[r²SCAN+rVV10] HfO2 (orthorhombic, Pca21, polar) with 6.25% of the anions replaced by S, variable-cell relaxation to zero stress, Hf32O60S4 supercell: orientationally averaged static dielectric constant, clamped cell = 24.4, ε_aa(0) at fixed strain, a being the long axis = 20.7, static relative permittivity ε_r along the b axis at constant strain = 24.0, static dielectric constant along the polar c axis at fixed strain = 28.6
[r²SCAN on HSE06 geometries] bixbyite yttria, hydrogen–oxygen defect pair (H_i–O_i), charge 0, spin 1/2, about C1 symmetry, nucleus: O with 1 O at 2.23 Å and 4 Y at 2.25 to 2.47 Å, part of the defect and with the most spin (remark: this charge is never the stable one): ¹⁷O C_Q = -10.5 MHz, local spin population from Voronoi analysis = 0.571 electrons
[r²SCAN+rVV10 on rev-vdW-DF2 geometries] pristine Ag(111), ordered monolayer of the thiol C7H8S (R-SH → RS* + ½ H2, R = benzyl), grafting density 4.63 molecules/nm², 2 per simulation cell (remark: not checked against measurements): WF of the uncoated surface = 4.53 eV
[r²SCAN+rVV10] fluorinated (110) face of rutile-phase SnO2 carrying 9.3 fluorine atoms per square nanometer, reaction Sn(OCH3)4* → Sn vacancy + Sn(OCH3)4(g) at a top Sn atom (originally bonded to 5 O and 1 F), periodic surface cell, 1.29 nm² in area (remark: not checked against measurements; a state may be metastable; sensitive to the slab's thickness): E_des of the etch product = 3.78 eV
[PBEsol] rhombohedral LaAlO3 [R-3c], S migration by the interstitial mechanism, path: the lowest for long-range travel along one line, charge +2 (remark: rough, as the host's stress is far from linear; a rival form or path lies close; an unconfirmed saddle; not checked against measurements): lowest principal value of the elastic dipole difference, saddle point minus orientation-averaged ground state (positive = expansive) = -1.7 eV, intermediate principal value of the saddle-point elastic dipole tensor relative to the orientation-averaged ground state (positive = expansive) = 6.2 eV, largest principal value of the saddle-point elastic dipole tensor relative to the orientationally averaged ground-state dipole tensor (positive for lattice expansion) = 11.0 eV
[LAK on r²SCAN geometries] amorphous ternary oxide containing indium and zinc in a mole ratio of 1 to 1, O atom (bonded to 1 In and 3 Zn; 2.73 Å from the defect) at an O vacancy (charge +2; the missing O was bonded to 2 In and 2 Zn; nearest metals Zn at 2.4 Å, In at 2.5 Å, Zn at 2.7 Å, In at 2.8 Å and Zn at 2.9 Å) (remark: such values missed their lab check; a learned potential made the glass): oxygen-17 quadrupolar coupling C_Q = -2.32 MHz
[HSE06] F on O's site in amorphous In-Ga-Zn oxide (In:Ga:Zn = 1:3:2), at an O site originally bonded to Ga at 1.82 Å, Ga at 1.88 Å, Zn at 1.94 Å (remark: a learned potential made the glass; not checked against measurements; one site in one model): Fermi level, counted upwards from the conduction band minimum, at which the ion takes two electrons and parts into a neutral O vacancy and a distant ion (charge +1) = 0.14 eV
[r²SCAN with semicore states] amorphous In-Ga oxide (In:Ga = 1:2), In atom (bonded to 5 O at 2.01 to 2.56 Å), defect-free, quenched sample 5 (remark: such values missed their lab check, which had only other elements; a learned potential made the glass): ¹¹⁵In nuclear quadrupole coupling constant (C_Q) = 428 MHz
[optB88-vdW//rev-vdW-DF2] reaction HCl* → Cl* + H* on Si-terminated PtSi(011) (axes b < a < c) precovered with 6.3 Cl per nm², slab area 1.58 × 10⁻¹⁴ cm² per cell (remark: not checked against measurements; the layer rearranges into a higher form than its reference, and a lower one may exist; the surface itself rearranges): reaction energy relative to isolated adsorbed species, without coadsorbate interactions = -0.11 eV
[r²SCAN-D4//ωB97X-D3(BJ)] product complex of the gas-phase protolysis Hf(N(CH3)2)3Cp + HCOOH → Hf(N(CH3)2)2(HCOO)Cp + HN(CH3)2, 2S+1 = 1 (remark: not checked against measurements): enthalpy relative to the separated reactants at 298 K = -148.9 kJ/mol
[r²SCAN] zinc-blende ZnS, silver–hydrogen defect pair (Ag_Zn–H_i), charge 0, C3v symmetry, local vibrational mode: the 4th highest of 4, mostly of atoms other than the defect's H, in a phonon gap: normalized kinetic energy distribution (KED) weight in the mode for a neighboring S atom 1.37 Å away from the defect's H = 0.68, squared amplitude of the normalised mass-weighted eigenvector on a nearby Zn atom (highest value among 3 such atoms) = 0.06, modal KE fraction (nearby Zn, 2nd highest value of 3) = 0.06, fraction of the mode's kinetic energy on a nearby Zn atom (3rd largest contribution among 3 such atoms) = 0.05, kinetic energy distribution (KED) fraction for the H atom in the defect = 0.02
[r²SCAN] Sn substituted at the Mo position in non-crystalline Mo2C, unweighted average over sites (remark: not checked against measurements; a learned potential made the glass; some hops differ from the host atom's; only 2 sites gave a value; sites were chosen for an easy hop of the host's atom): excess activation energy of vacancy-mediated hopping over Mo's own (hop barrier difference less vacancy binding) = -0.99 eV
[rev-vdW-DF2] a 5-layer stack of MoS2 in AbA BcB CaC BcB AbA stacking, sites lettered from the bottom, anions in capitals (remark: not checked against measurements; this method probably binds layers somewhat too strongly): interlayer E_bind (per interface) = 22.66 meV Å⁻²
[r²SCAN on r²SCAN+rVV10 geometries] amorphous Zn2SiO4, reaction Zn-O + HF → Zn-F + H-O of one molecule with one Zn-O bond, at one 2.05 Å bond picked as typical, with the attacked Zn bonded to 4 O, and the leaving O to 1 Si and 2 Zn at angles of 104° and 116° to the bond (remark: not checked against measurements; a learned potential made the glass; the search is unsure in glasses with a metal): pre-reaction complex (PRC) formation energy from the free gas molecule and the empty glass host = -0.13 eV
[ωB97M-V/C-PCM//B3LYP-D4] Si–O bond cleavage in SiF3-OTi(OH)3 (titanium silicate cluster model) by OH⁻ in aqueous solution, with 3 extra explicit water molecules and 1 M etchant, via an associative route (remark: this method missed its lab check; includes the metal's uptake of water; the metal may hold too few waters; forms with a further bridge, which can be much lower, were left out): Gibbs free energy of the reactant complex relative to the separated reactants at 25 °C = -51.9 kJ/mol, relative Gibbs energy of TS1 (Si-O bond forming and H transfer, 25 °C, separated reactants taken as zero) = -31.5 kJ/mol, relative free energy ΔG of the adduct IM1 at 25 °C (separated reactants taken as zero) = -71.6 kJ/mol, Gibbs free energy of TS2 (Si–O bond formation) relative to the separated reactants at 25 °C = -48.4 kJ/mol, Gibbs free energy of the second intermediate (adduct) relative to the separated reactants at 25 °C = -48.6 kJ/mol, relative free energy ΔG of the adduct INT3 at 25 °C with the separated reactants as reference = -50.7 kJ/mol
[harmonic transition-state theory on rev-vdW-DF2] reaction Zr(CH3O)(MeCp)2(CH3)* → Zr(MeCp)2(CH3)* + CH3O* on Si-terminated ZrSi2(021) (axes c < a < b) (remark: this method missed its lab check on barriers; an earlier saddle may be higher; only an estimate, as no saddle converged): base-10 logarithm of the forward reaction rate constant in s⁻¹ at 200 °C = 2.9, base-10 logarithm of the forward reaction rate constant in s⁻¹ at 300 °C = 4.4, base-10 logarithm of the forward reaction rate constant in s⁻¹ at 400 °C = 5.5, 300 °C reverse rate constant per site at unit coverages, log10(k/s⁻¹) = -0.1, log10 of the probability of reaction per surface impingement from the gas at 300 °C = -3.2
[PBE0-D3(BJ) on r²SCAN+rVV10 geometries] amorphous CaMgSi2O6, reaction Mg-O + HF → Mg-F + H-O of one molecule with one Mg-O bond, at one 1.92 Å bond picked for a low transition state, with the attacked Mg bonded to 5 O, and the leaving O to 1 Si, 1 Mg and 1 Ca at angles of 119° and 131° to the bond (remark: a learned potential made the glass; the molecule falls apart with no barrier; the attacked bond doesn't fully break): calculated cell bandgap at the Γ point after the reaction = 6.67 eV
[r²SCAN molecular dynamics] clean Cu(111) surface after addition of 4.6 H/nm², recoil ejection of Cu from the surface, outward normal recoil of Cu (9 Cu-Cu, 2 Cu-H surface bonds, depth 0.91 Å below the top atom), cell area 0.66 nm², 0 K (remark: not checked against measurements): outward kinetic energy of escaped copper (estimated, 5.359 eV recoil) = 0.02 eV, outward translational energy of desorbed CuH (estimated, 5.825 eV recoil) = 0.59 eV, outward translational energy of desorbed CuH (estimated, 7.261 eV recoil) = 1.84 eV
[rev-vdW-DF2] splitting of surface-bound SiI3CH3 into surface-bound SiI2CH3 and one iodine adatom on the molybdenum/silicon-terminated (110) face of tetragonal MoSi2 (remark: the saddle has no imaginary mode on a rigid slab; the barrier may be too low, as DFT didn't follow the whole path; an earlier saddle may be higher): transition-state Si–I bond length for the bond being broken = 3.70 Å, net QTAIM charge on the adsorbate in the transition state = -0.71 e, zero-point energy contribution to the forward activation barrier = -0.01 eV
[r²SCAN with semicore states] amorphous Ga-Zn oxide (Ga:Zn = 1:2), O atom (bonded to 2 Ga and 1 Zn at 1.84 to 1.89 Å), defect-free, quenched sample 4 (remark: such values missed their lab check; a learned potential made the glass): oxygen-17 quadrupolar coupling C_Q = 4.98 MHz
[HSE06] galena (lead(II) sulfide), gallium substituting for lead: shortest Ga–S separation, defect charge +1 = 2.30 Å, Ga displacement from the ideal lattice site, charge state +1 = 0.68 Å, shortest Ga–S separation, defect charge -1 = 2.98 Å, Ga displacement from the ideal lattice site, charge state -1 = 0.02 Å
[rev-vdW-DF2//r²SCAN+rVV10] (101)-oriented alpha-cristobalite SiO2 with a silanol number of 4.9 OH/nm2 (all single silanols), reaction O-La(iPrCp)2* + H2O + H2O → O-La(iPrCp)(OH)* + iPrCpH + H2O (co-reactant's ligand exchange; following O-H* + La(iPrCp)3 → O-La(iPrCp)2* + iPrCpH; the grafted La is bonded to two O and two OH of the surface), simulation box cross-sectional area: 1.63 nm2 (remark: not checked against measurements): co-adsorption energy, both molecules, before reaction (negative = bound) = -1.62 eV, ΔE_rxn (separated reactants → separated products) = 0.36 eV, reaction energy from separated reactants to separated products at the most favorable site found = 0.32 eV, energy of reaction with all products still adsorbed, relative to the isolated reactants = -1.01 eV, ΔE_des of both gas products = 1.37 eV
[HSE06] Ta on W's site in free-standing monolayer WS2 (2H) under 4% biaxial tension (remark: such values missed their lab check): trap level E_t − E_v (0/1-) = 0.55 eV, trap depth E_c − E_t (0/1-) = 0.83 eV, ε(0/-1) − E_vac = -5.34 eV
[r²SCAN-D4/SMD//B3LYP-D4 with no outer waters] the aqueous equilibrium [La(H3SiO4)(H2O)7]²⁺ + H3SiO4⁻ ⇌ [La(H3SiO4)2(H2O)6]⁺ + H2O, ligand, in any protonation state: silicate (remark: the same calculation in ωB97M-V/SMD missed its lab check; the method's mean absolute error on like measurements is 10.1 log units): base-10 logarithm of the binding constant K at 25 °C = 9.0
[rev-vdW-DF2] one W atom filling a single Ni vacancy 4.3 Å beneath the Al-terminated (100) facet of NiAl (remark: this method missed its lab check on pure metals; the clean slab may be magnetic): E_sub (W from W(s), Ni to FM Ni(s)) = 2.60 eV
[rev-vdW-DF2] RhCl3(ads) → RhCl2(ads) + Cl(ads) on Rh(111) at a B precoverage of 23.8 nm⁻², slab area 1.01 × 10⁻¹⁴ cm² per cell (remark: this method missed its lab check on clean surfaces' barriers; the surface itself rearranges; the layer rearranges into a lower form than its reference; an adsorbed state may be short-lived; it may split as it lands; the layer has a lower arrangement that the search missed; the saddle has no imaginary mode on a rigid slab; counts from the reactant's rearranged layer; the saddle is mainly another motion than the bond's breaking): activation energy from the adsorbed reactant = 0.02 eV
[rev-vdW-DF2//r²SCAN+rVV10] hydroxylated monoclinic HfO2(001), with 7.6 bridging OH per nm², after replacing 1.9 OH per nm² by Br, reaction OH(surface) + HBr(g) → Br(surface) + H2O(g), 1.05 nm² cell (remark: not checked against measurements): mean reaction energy between zero coverage and this coverage = -0.04 eV, avg. reaction energy, initial coverage 0.9 nm⁻², final coverage as stated = -0.03 eV
[HSE06 on r²SCAN+rVV10 geometries] Zn-Ge co-doped wurtzite AlN with 16.7% Zn and 16.7% Ge on the cation sites, zero stress, single Al32Zn8Ge8N48 SQS, homogeneous polarization switching via the nonpolar h-BN-like phase: calculated band gap (at the transition state) = 2.45 eV
[PBEsol on rescaled r²SCAN geometries] ruthenium(IV) oxide [P42/mnm], B at a vacancy trap on the O sublattice, boron with 4 O in its first coordination shell (remark: not checked against measurements; run without spin, though r2SCAN would give the crystal moments): binding energy of interstitial boron to the vacancy excluding ZPE (positive for attraction) = 0.18 eV, trapping energy of interstitial boron at the vacancy (positive if trapping is favourable, including r2SCAN zero-point energy) = 0.18 eV
[RPBE on r²SCAN geometries] clean Mo(110) surface after addition of 28.6 H/nm², recoil ejection of MoH2 from the surface, kick along the outward surface normal applied to MoH2 as a unit, 6 Mo-Mo and 5 Mo-H surface bonds, Mo 1.59 Å beneath the topmost atom, 0.84 nm² supercell, T = 0 K (remark: the same calculation in r2SCAN missed its lab check on differences between elements' cohesive energies): frozen-fragment dissociation energy for loss of neutral MoH2 = 6.62 eV
[HSE06 on r²SCAN+rVV10 geometries] layered hexagonal (held flat) AlN with Mg on 8.33% of the cation sites and Si on 8.33% of the cation sites, clamped to the wurtzite phase's (0001) plane at -3% biaxial strain, one quasi-random Al40Mg4Si4N48 cell (remark: this method missed its lab check): calculated band gap (counting any defect levels) = 4.69 eV
[PW6B95-D3(BJ)//ωB97X-D3(BJ)] product complex of the gas-phase ligand exchange Cu(dmap)2 + BCl3 → Cu(dmap)Cl + BCl2OCH(CH2N(CH3)2)(CH3), doublet; dmap: 1-dimethylamino-2-propoxide (remark: not checked against measurements): enthalpy relative to the separated reactants at 298 K = -209.8 kJ/mol